## bare Mo(110) against amorphous Si3N4 having 4.3 NH2 and 4.3 NH sites per nm², initial uptake of bis(tert-butylimido)bis(dimethylamido)molybdenum after the inhibitor bis(dimethylamino)dimethylsilane (100 Pa; a layer with a one-molecule gap in each cell wherever it stays), precursor pressure at the surface 10 Pa
transition-state theory on r2SCAN+rVV10 (no better than guessing on published processes) results
remark: this method missed its lab check on sticking probabilities; first steps on ideal surfaces, not a film's selectivity; one patch of a glass that a learned potential made; the limits are for a further step that takes 1 s or no time; the slab has a lower form; this approach missed its lab check on selectivity; uptake on Mo(110) is rough
lower limit of log10 r_uptake(Mo(110)) − log10 r_uptake(Si3N4) at 250 °C: 3.0
lower limit of log10 r_uptake(Mo(110)) − log10 r_uptake(Si3N4) at 350 °C: 0.3
upper limit of log10 of the uptake rate on Mo(110) over that on Si3N4 at 250 °C: 5.5
upper limit of log10 of the uptake rate on Mo(110) over that on Si3N4 at 350 °C: 6.0